## monoclinic HfO2 [P21/c], C on O's site next to F on O's site, charge +2, spin 1/2, on the O site with 3 Hf at a mean 2.08 Å and the O site with 3 Hf at a mean 2.08 Å, about C1 symmetry, nucleus: Hf with 5 O at 2.09 to 2.16 Å, 1 C at 2.20 Å and 1 F at 2.25 Å, 2.2 Å from the atom with the most spin
r2SCAN on HSE06 geometries results
site spin magnetisation (Voronoi-cell integration): 0.026 electrons

## diamond cubic silicon [Fd-3m, No. 227], monovacancy, charge +1, spin 1/2, about D2d symmetry, nucleus: Si with 4 Si at 2.34 to 2.39 Å, 2.35 Å from the atom with the most spin, mean of 8 alike
r2SCAN on HSE06 geometries results
remark: the ground state is unsure; may not be the lowest state of this charge; not fully relaxed; not the lowest state that a search found
site spin magnetisation (Voronoi-cell integration): 0.019 electrons

## beta-silicon nitride, Fe dopant on a Si site, charge +1, spin 5/2, about Cs symmetry, nucleus: Si with 4 N at 1.72 to 1.76 Å, 3.17 Å from the atom with the most spin
r2SCAN on HSE06 geometries results
remark: a state with opposed spins is lower; not HSE06's ground state
site spin magnetisation (Voronoi-cell integration): 0.004 electrons

## 4H-SiC [P63mc], Mg on Si's site next to a vacancy of Si, 4H polytype, charge +1, spin 3/2, on the quasi-cubic site of Si and the quasi-cubic site of Si, about C1 symmetry, nucleus: Si with 4 C at 1.85 to 1.90 Å, 1.85 Å from the atom with the most spin
PBEsol on HSE06 geometries results
remark: a state with opposed spins is lower; the ground state is unsure
site spin magnetisation (Voronoi-cell integration): 0.022 electrons

## low quartz (silica), complex formed by a P dopant on a Si site and a P dopant on a Si site, charge +1, spin 1/2, about C1 symmetry, nucleus: P with 4 O at 1.56 to 1.93 Å, part of the defect and with the most spin
PBEsol on HSE06 geometries results
remark: this charge is never the stable one
site spin magnetisation (Voronoi-cell integration): 0.508 electrons

## m-zirconia, O self-interstitial, charge -1, spin 1/2, about C1 symmetry, nucleus: O with 3 Zr at 2.05 to 2.16 Å, 2.52 Å from the atom with the most spin
r2SCAN on HSE06 geometries results
remark: this charge is never the stable one
site spin magnetisation (Voronoi-cell integration): 0.038 electrons

## zinc-blende SiGe [F-43m], Cu on Si's site, an ordered alloy, charge 0, spin 1/2, about Cs symmetry, nucleus: Si with 4 Ge at 2.39 to 2.41 Å, 6.04 Å from the atom with the most spin, mean of 2 alike
HSE results
remark: not the lowest state that a search found; not HSE06's ground state; probably depends on the cell's size; a mean over unlike nuclei or directions; sensitive to the k-mesh
site spin magnetisation (Voronoi-cell integration): 0.021 electrons
site-projected net spin of s character (PAW sphere): 0.001 electrons
integrated p spin density inside the atomic PAW sphere: 0.009 electrons